Computed values

Q: What does rev-vdW-DF2 give for BH adlayer on the Mo(111) surface (1.2 nm² surface supercell)?
A: The work function at an adsorbate density of 20.0 nm⁻² is 4.62 eV, the average QTAIM (Bader) charge per adsorbate at 20.0 nm⁻² is -0.32 e, the work function at an adsorbate density of 22.5 nm⁻² is 4.71 eV and the average QTAIM (Bader) charge per adsorbate at 22.5 nm⁻² is -0.28 e.

Q: What does r2SCAN+rVV10 give for tetragonal (P42/nmc) ZrO2 with Y on 6.25% of the cation sites and compensating vacancies on 1.56% of the O sites (clamped to the polar phase's (001) plane at -3% biaxial strain, in its own lowest orientation, one quasi-random Zr30Y2O63 cell)?
A: The density is 6.174 g/cm³ and the effective IR-active phonon frequency is 256 cm⁻¹.